Simulation summary

DFT-HSE06 predicts that ZnZrPd2 (No. 194) (with the lattice vectors of MgZrPd2) has a density of states within about 0.2 eV of the Fermi level of 0.520 states/eV per atom, a shear modulus (Hill average) of 33.05 GPa, a Young's modulus (Hill average) of 90.60 GPa, an elastic constant C11 of 170.2 GPa, an elastic constant C12 of 87.58 GPa and an elastic constant C13 of 84.50 GPa.